Calculated properties

* wurtzite GaN (P63mc), Sn on Ga's site next to interstitial F, charge 0, Cs symmetry, local vibrational mode: the 6th highest of 6, in a phonon gap: r2SCAN meta-GGA KE(defect F)/KE(mode) 0.50, fraction of the mode's kinetic energy on a Ga atom 2.00 Å from the defect's F atom 0.10, fraction of the mode's kinetic energy on a Ga atom 2.01 Å from the defect's F atom 0.09, fraction of the mode's kinetic energy on a Sn atom 2.04 Å from the defect's F atom 0.03, mode kinetic energy fraction on N at 2.42 Å from the defect's F 0.02, inclination to the c axis of the motion of the fluorine atom in the defect 24 deg